Simulation summary

[HSE06+D3] Ga2HgSe4 (#12): volume per atom = 24.3 Å3/atom